First-principles data

compound; space group; system; functional; result; measured
orthorhombic LaO4Ta; -; Sc_Ta center, 1-in-4 replacement; HSE06; "calculated largest eigenvalue gap in the neighborhood of the Fermi level 2.182 eV; calculated ε(lowest unoccupied) − ε(highest occupied) 1.990 eV; total spin moment per cell 2 Bohr magnetons; largest atomic spin magnetic moment 0.816 Bohr magnetons"; -
ordered Hf1.5Ti0.5BiP(11-20); P3m1; 7.5 Å thick film; PBEsol; near-Fermi-level density of states (DOS, window half-width ≈ 0.2 eV) 0.648 states/eV per atom; -
Ir9PdW2; P4/mmm; Cu_Pd center, 1-in-4 replacement; HSE06; near-Fermi-level density of states (DOS, window half-width ≈ 0.4 eV) 0.422 states/eV per atom; -
ilmenite NiTiO3; R-3; -; r2SCAN; "unit cell dimension a 5.030 Å; length of lattice vector c 13.73 Å; D_calc 5.119 g cm⁻³; avg. NN distance r_NN 1.906 Å; average distance d_avg from Ni to the 6 nearest atoms 2.062 Å"; a = 5.031, c = 13.788 Å (ilmenite, 298 K), density = 5.08 g/cm³